Q: What does HSE06 give for MgFeO(BO3) in Pnma?
A: The ε∞ is 3.64, the index of refraction (n) is 1.91, the birefringence Δn is 0.083, the sub-gap reflectivity R is 0.097 and the electronic polarizability αe is 7.55 Å³ per formula unit.

Task: estimate the HSE06 with spin–orbit coupling result for holes in ReP3 in Pnma.
Answer: S at carrier concentration 1e+18 cm⁻³ and T = 300 K 367 μV K⁻¹, S at carrier concentration 1e+19 cm⁻³ and T = 300 K 188 μV K⁻¹, S at carrier concentration 1e+20 cm⁻³ and T = 300 K 89 μV K⁻¹ and S at carrier concentration 1e+21 cm⁻³ and T = 300 K 37 μV K⁻¹

Q: What does HSE06 with spin–orbit coupling give for electrons as charge carriers in SnScAgS4 in No. 74?
A: The S at carrier concentration 1e+18 cm⁻³ and T = 300 K is -306 μV K⁻¹, the S at carrier concentration 1e+19 cm⁻³ and T = 300 K is -133 μV K⁻¹ and the S at carrier concentration 1e+20 cm⁻³ and T = 300 K is -37 μV K⁻¹.

Task: estimate the r²SCAN+U and HSE06 result for FeNiMg6O8 in No. 47.
Answer: frequency ω of the strongest infrared-active mode 374 cm⁻¹, integrated IR intensity (strongest peak) 2061 km/mol, total infrared intensity 9537 km/mol and highest longitudinal-optic (LO) polar mode frequency 693 cm⁻¹

Q: What does HSE06 with spin–orbit coupling give for electrons as charge carriers in LaSeF in No. 187?
A: The S at carrier concentration 1e+18 cm⁻³ and T = 900 K is -505 μV K⁻¹, the S at carrier concentration 1e+19 cm⁻³ and T = 900 K is -310 μV K⁻¹ and the S at carrier concentration 1e+20 cm⁻³ and T = 900 K is -135 μV K⁻¹.

Task: estimate the r²SCAN with spin–orbit coupling result for electrons as charge carriers in Ta2O5 in No. 55.
Answer: peak thermoelectric power factor per relaxation time at 300 K 8.4 ×10¹⁰ W/(m K² s), peak thermoelectric power factor per relaxation time at 600 K 24 ×10¹⁰ W/(m K² s) and peak thermoelectric power factor per relaxation time at 900 K 39 ×10¹⁰ W/(m K² s)

Q: What does r2SCAN give for α-AgK2F4 (remark: has imaginary modes; may be too low, without LO-TO splitting)?
A: The ω_max is 433 cm⁻¹.

Task: estimate the r²SCAN with spin–orbit coupling result for free holes in thortveitite-type Y2Si2O7.
Answer: S at carrier concentration 1e+18 cm⁻³ and T = 600 K 795 μV K⁻¹, S at carrier concentration 1e+19 cm⁻³ and T = 600 K 597 μV K⁻¹, S at carrier concentration 1e+20 cm⁻³ and T = 600 K 400 μV K⁻¹ and S at carrier concentration 1e+21 cm⁻³ and T = 600 K 211 μV K⁻¹

Q: What does HSE06 with spin–orbit coupling give for electrons as charge carriers in AlAgP2Se6 in No. 5?
A: The S at carrier concentration 1e+18 cm⁻³ and T = 300 K is -326 μV K⁻¹, the S at carrier concentration 1e+19 cm⁻³ and T = 300 K is -148 μV K⁻¹, the S at carrier concentration 1e+20 cm⁻³ and T = 300 K is -43 μV K⁻¹ and the S at carrier concentration 1e+21 cm⁻³ and T = 300 K is -60 μV K⁻¹.

Task: estimate the r²SCAN+U+rVV10 result for MnCuCs2Cl6 in No. 129 (temp. 300 K).
Answer: median phonon mean free path for heat conduction 7.8 nm, median group velocity of heat-carrying phonons 1.9 km/s and median lifetime of the phonons responsible for heat conduction 4.0 ps

Task: estimate the r2SCAN result for NiTmGe3 in No. 65.
Answer: Drude plasma energy 4.3 eV, r.m.s. band velocity at the Fermi level 0.72 ×10⁶ m/s, N(EF) for both spins 0.24 per eV per atom, electron-phonon coupling parameter λep 0.51, electron–phonon transport coupling constant λtr 0.49 and median phonon energy weighted by α_tr²F(ω)/ω 12 meV

Q: What does r²SCAN+U and HSE06 give for La3VO8H3 in No. 11?
A: The highest longitudinal-optic (LO) polar mode frequency is 3767 cm⁻¹.

Q: What does r2SCAN give for Sn2ZnBeAs4 in No. 121 (temp. 300 K)?
A: The lattice thermal conductivity along the a axis within a single 100 nm grain is 8.6 W/(m·K), the single-grain lattice thermal conductivity κl (b axis, 100 nm grain) is 8.6 W/(m·K) and the c-axis lattice thermal conductivity of a single 100 nm grain is 5.6 W/(m·K).

Q: What does HSE06 give for Ca2PN3 in No. 64?
A: The ε∞ is 4.51, the index of refraction (n) is 2.12, the birefringence Δn is 0.045, the sub-gap reflectivity R is 0.130 and the electronic polarizability αe is 9.68 Å³ per formula unit.

Task: estimate the HSE06 with spin–orbit coupling result for Nb3TeI7 in No. 156.
Answer: intrinsic thermopower at 600 K with a scattering rate proportional to the density of states -298 μV K⁻¹ and intrinsic thermopower at 900 K with a scattering rate proportional to the density of states -301 μV K⁻¹

Q: What does HSE06 with spin–orbit coupling give for electrons as charge carriers in Cd2B2O5 in No. 2?
A: The S at carrier concentration 1e+18 cm⁻³ and T = 600 K is -479 μV K⁻¹, the S at carrier concentration 1e+19 cm⁻³ and T = 600 K is -284 μV K⁻¹ and the S at carrier concentration 1e+20 cm⁻³ and T = 600 K is -114 μV K⁻¹.